Simulation summary

DFT-r2SCAN gives GeSi3 (Fmm2) (+2% uniaxial strain along [100]) a distance from Ge to its farthest first-shell neighbor of 2.432 Å and a strain averaged over the two transverse directions of -0.402 %.